Simulation summary

orthorhombic SrCuOS [Pmmm, no. 47] (at the lattice parameters of CaCuOS) was studied in DFT-LDA (remark: doubtful), where its density of states within about 0.2 eV of the Fermi level equals 0.271 states/eV per atom.